DFT results

Compound  System  Theory  Remark  Core-level As 3d5/2 binding energy (from the vacuum level of the adsorbate-free surface, calibrated to one measured line) [eV]
clean (110) surface of GaAs  surface As atom (bonded to 3 Ga, and to Si of the adsorbate; 0.3 Å below the adsorbate-free surface's top heavy atom) beside the adsorbed product of the step Si2Cl6 → SiCl3* + SiCl3* (SiCl3 = trichlorosilyl), surface coverage 0.74 nm⁻²  PBEsol ΔSCF on r2SCAN+rVV10 geometries  its lab check passed, but had no case like this; its calibration, in a metal, may not carry over; the product may have lower forms  46.43